compound; case; method; remark; result
freestanding (101)-oriented HfO2 thin film 7 cation layers thick, cut from the ferroelectric orthorhombic Pca2_1 phase; polar axis c, bare; r²SCAN+rVV10; "not checked against measurements; it may have no barrier to the lower form; only metastable"; average Bader charge on the cations of cation plane 7, counting from the surface with positive polarization charge 2.59 e
a free-standing (101) film of 12 cation layers cut from polar orthorhombic (Pca21) ZrO2; polar axis c, with 1 × (F⁻ added on the positive face and O replaced by F on the negative face) per 37 Å² cell; r²SCAN+rVV10; not checked against measurements; "average Bader charge on the cations of cation plane 7, counting from the surface with positive polarization charge 2.68 e; average Bader charge on the cations of cation plane 8, counting from the surface with positive polarization charge 2.68 e; average Bader charge on the cations of cation plane 9, counting from the surface with positive polarization charge 2.68 e; average Bader charge on the cations of cation plane 10, counting from the surface with positive polarization charge 2.68 e; average Bader charge on the cations of cation plane 11, counting from the surface with positive polarization charge 2.68 e; average Bader charge on the cations of cation plane 12, counting from the surface with positive polarization charge 2.64 e"
free-standing Hf0.5Zr0.5O2 slab (parent phase: tetragonal P42/nmc, orientation: (101), cation layers: 8); indexed on a 3.6 × 3.6 × 5.2 Å cell, Hf and Zr in alternate planes, with 4 × (O replaced by 2 F) on each face per 45 Å² cell; r²SCAN+rVV10; "not checked against measurements; the film left that phase as it relaxed, and what it became depends on the search"; "layer-averaged cation Bader charge (cation layer 7, numbered from the side with the higher vacuum level) 2.68 e; layer-averaged cation Bader charge (cation layer 8, numbered from the side with the higher vacuum level) 2.73 e"